DFT-r2SCAN run on N-decorated O vacancy near the interface of amorphous HfO2 on amorphous In2O3, 2.0 Å into the amorphous HfO2 from interface 1 (remark: one site in one model; a lower state of another sort isn't counted; a lower structure may be missing; the defect moves or rebonds away from this site; includes a wider rearrangement of the stack; not checked against measurements) finished: binding energy (positive if bound) relative to a free N atom (Fermi level at mid-gap of amorphous In2O3) = 3.96 eV, binding energy (positive if bound) relative to a free N atom (Fermi level at the CBM of amorphous In2O3) = 2.84 eV
DFT-r2SCAN run on regular Si-Si bond with added N near the SiO2/Si(001) interface (model 3), 1.6 Å into the Si from interface 1 (remark: one site in one model; its rebonding leaves an atom further out short of a bond; not checked against measurements) finished: binding energy (positive if bound) relative to a free N atom (charge 0 before and after) = 5.71 eV, binding energy (positive if bound) relative to a free N atom (Fermi level at the CBM of Si) = 5.96 eV
DFT-r2SCAN run on O vacancy complexed with added nitrogen near the interface of a Si4O5N2 film with its Si(001) substrate, 0.3 Å into the amorphous Si4O5N2 from interface 1 (remark: one site in one model; not checked against measurements) finished: binding energy (positive if bound) relative to a free N atom (charge 0 before and after) = 5.02 eV, binding energy (positive if bound) relative to a free N atom (Fermi level at the VBM of Si) = 5.03 eV, binding energy (positive if bound) relative to a free N atom (Fermi level at mid-gap of Si) = 5.41 eV, binding energy (positive if bound) relative to a free N atom (Fermi level at the CBM of Si) = 5.79 eV
DFT-r2SCAN run on oxygen vacancy with an added nitrogen atom near the interface of Al2O3 deposited on GaN(0001), 1.1 Å into the amorphous Al2O3 from interface 2, the N face, (000-1), of GaN against Al2O3 (remark: one site in one model; a nearby site is lower; a lower state of another sort isn't counted; a lower structure may be missing; not checked against measurements) finished: binding energy (positive if bound) relative to a free N atom (Fermi level at the VBM of GaN) = 4.69 eV
DFT-HSE06 run on missing As atom with added N near the Al2O3-on-Ga-terminated-GaAs(001) interface, 1.7 Å into the GaAs from interface 1, the upper cation-terminated (001) face of GaAs against Al2O3 (remark: one site in one model; includes a wider rearrangement of the stack; not checked against measurements) finished: binding energy (positive if bound) relative to a free N atom (charge -1 before and after) = 5.49 eV
HISS run on V_O–N complex near the a-Al2O3/β-Ga2O3(-201) interface, 0.7 Å into the amorphous Al2O3 from interface 2 (remark: one site in one model; a lower structure may be missing; includes a wider rearrangement of the stack; an unsure charge correction; not checked against measurements) finished: binding energy (positive if bound) relative to a free N atom (Fermi level at the VBM of β-Ga2O3) = 9.08 eV, binding energy (positive if bound) relative to a free N atom (Fermi level at mid-gap of β-Ga2O3) = 1.48 eV
DFT-HSE06 run on an O vacancy with added N near the interface of amorphous SiO2 on amorphous InGaZnO4, 0.3 Å into the amorphous SiO2 from interface 1 (remark: one site in one model; a nearby site is lower; a lower state of another sort isn't counted; the passivant doesn't stay bonded at the defect; includes a wider rearrangement of the stack; an unsure charge correction; its depth differs with its charge; not checked against measurements) finished: binding energy (positive if bound) relative to a free N atom (Fermi level at the VBM of amorphous InGaZnO4) = 8.85 eV, binding energy (positive if bound) relative to a free N atom (Fermi level at mid-gap of amorphous InGaZnO4) = 4.92 eV